Calculated properties

Sr2Pd4Sb3 (Cmce); r2SCAN; mean Bader effective charge Q_B of Sr 1.38 e; mean Bader effective charge Q_B of Pd -0.60 e; mean Bader effective charge Q_B of Sb -0.12 e
Sr4PdGa3 (Pmm2); r2SCAN; mean Bader effective charge Q_B of Sr 1.28 e; mean Bader effective charge Q_B of Pd -1.53 e; mean Bader effective charge Q_B of Ga -1.20 e
ordered Ba0.2Sr0.8Zn (P4/mmm); r2SCAN; mean Bader effective charge Q_B of Ba 1.02 e; mean Bader effective charge Q_B of Sr 1.23 e; mean Bader effective charge Q_B of Zn -1.19 e
BaMn3(CO3)4 (R32); r2SCAN+U; mean Bader effective charge Q_B of Ba 1.67 e; mean Bader effective charge Q_B of Mn 1.63 e; mean Bader effective charge Q_B of C 2.36 e; mean Bader effective charge Q_B of O -1.33 e
In8Ga3Bi2 (C2/m); r2SCAN; mean Bader effective charge Q_B of In 0.12 e; mean Bader effective charge Q_B of Ga -0.11 e; mean Bader effective charge Q_B of Bi -0.30 e
Sc3AuSi3 (Pnma); r2SCAN; mean Bader effective charge Q_B of Sc 1.50 e; mean Bader effective charge Q_B of Au -1.49 e; mean Bader effective charge Q_B of Si -1.00 e
Ca12Cu6Al (Im-3); r2SCAN; mean Bader effective charge Q_B of Ca 1.19 e; mean Bader effective charge Q_B of Cu -1.71 e; mean Bader effective charge Q_B of Al -3.05 e
IrCu2Zn (P4/mmm); r2SCAN; mean Bader effective charge Q_B of Ir -0.73 e; mean Bader effective charge Q_B of Cu 0.13 e; mean Bader effective charge Q_B of Zn 0.46 e
AgO (P42/mmc); r2SCAN; mean Bader effective charge Q_B of Ag 0.90 e; mean Bader effective charge Q_B of O -0.90 e
Zr3ZnC (Cmmm); r2SCAN; mean Bader effective charge Q_B of Zr 1.26 e; mean Bader effective charge Q_B of Zn -1.47 e; mean Bader effective charge Q_B of C -2.28 e
Ba2MgIn (Imm2); r2SCAN; mean Bader effective charge Q_B of Ba 0.95 e; mean Bader effective charge Q_B of Mg -0.03 e; mean Bader effective charge Q_B of In -1.88 e
AgCo3Pd2Se8 (R3m); r2SCAN; mean Bader effective charge Q_B of Ag 0.32 e; mean Bader effective charge Q_B of Co 0.57 e; mean Bader effective charge Q_B of Pd 0.20 e; mean Bader effective charge Q_B of Se -0.31 e
Ba5Pt2Zn5 (C2/m); r2SCAN; mean Bader effective charge Q_B of Ba 1.15 e; mean Bader effective charge Q_B of Pt -1.43 e; mean Bader effective charge Q_B of Zn -0.57 e
RaPb2As2 (R-3m); r2SCAN+rVV10; mean Bader effective charge Q_B of Ra 1.32 e; mean Bader effective charge Q_B of Pb 0.47 e; mean Bader effective charge Q_B of As -1.12 e
CaNi2RuGa4 (R-3m); r2SCAN; mean Bader effective charge Q_B of Ca 1.37 e; mean Bader effective charge Q_B of Ni -0.43 e; mean Bader effective charge Q_B of Ru -0.67 e; mean Bader effective charge Q_B of Ga 0.04 e
C7H3OClF2 (P-1); r2SCAN+rVV10; mean Bader effective charge Q_B of C 0.35 e; mean Bader effective charge Q_B of H 0.11 e; mean Bader effective charge Q_B of O -1.16 e; mean Bader effective charge Q_B of Cl -0.24 e; mean Bader effective charge Q_B of F -0.68 e